With HSE06 hybrid DFT, we obtain for AgNa$_3$F$_3$Br (Pm$\bar{3}$m, cubic) a calculated band gap of 3.64 eV.
In experiments on SiO2 (quartz, P3121), the band gap is 9.0 eV (approximate). Calculations on β-cristobalite SiO$_2$ (I$\bar{4}$2d, tetragonal) with DD-RSH-CAM yield a calculated band gap of 11.10 eV.
With DD-PBE0, we obtain for MgCdZn5Te7 (R3m) a calculated band gap of 1.75 eV.
With mBJ, we obtain for Be2Zn3Se4Te (R3m) a calculated band gap of 2.75 eV.